DFT results

PBEsol gives the (11-20) facet of hafnium nitride (Hf2N) in P-3m1 (14.4 Å thin film) a surface energy of 2.4 J/m2. optB88-vdW predicts that Mo incorporated on the Nb sublattice in niobium vanadium indium carbide (NbVInC) in P-3m1 (1 of 8 replaced) (remark: doubtful: the average over energy may be far from the value at the Fermi level itself, and can even change the other way) has a density of states within about 0.4 eV of the Fermi level of 0.617 states/eV per atom.